Simulation summary

## one N atom replacing one O atom in a-InGaZnO4, O site originally coordinated by Zn (1.96 Å) and two In (2.03 and 2.08 Å)
HISS results
remark: a learned potential made the glass; not checked against measurements, and a related check on crystals missed; one site in one model
transition level below conduction band (+1/-1): 1.23 eV
transition level above valence band (+1/-1): 2.04 eV